Calculated properties

[HSE06] Heusler GaNi2Hf, (110) surface, film 8.5 angstroms in thickness: electronic DOS in a window of about ±0.2 eV centered on the Fermi energy = 0.312 states/eV per atom
[optB88-vdW] InPd2Sr [P63/mmc, #194], (11-20) surface, film 9.2 angstroms in thickness (remark: doubtful): electronic DOS in a window of about ±0.2 eV centered on the Fermi energy = 0.407 states/eV per atom
[HSE06] Ni3Co4 [P63/m, #176], (0001) surface, film 5.9 angstroms in thickness: electronic DOS in a window of about ±0.2 eV centered on the Fermi energy = 0.202 states/eV per atom, spin polarization around the Fermi energy = 48.91 %, highest spin magnetic moment among all atomic sites = 2.219 μB
[r2SCAN+SOC] Ag2Ca3Ba2 [C2/m, #12]: electronic DOS in a window of about ±0.2 eV centered on the Fermi energy = 0.858 states/eV per atom
[HSE06] SnAu3Sb2 [I4/mmm, #139], (100) surface, film 4.0 angstroms in thickness: electronic DOS in a window of about ±0.2 eV centered on the Fermi energy = 0.356 states/eV per atom
[LDA] Y3Ni2Si2 [Immm], (010) surface, 10.1 Å film: electronic DOS in a window of about ±0.2 eV centered on the Fermi energy = 1.006 states/eV per atom
[LDA] UNi2Sn [Fm-3m], (110) surface, 6.8 Å film: electronic DOS in a window of about ±0.2 eV centered on the Fermi energy = 2.040 states/eV per atom, spin polarization around the Fermi energy = 52.29 %, highest spin magnetic moment among all atomic sites = 1.808 μB
[r2SCAN] Al3Ag [Pmmn, #59]: electronic DOS in a window of about ±0.2 eV centered on the Fermi energy = 0.280 states/eV per atom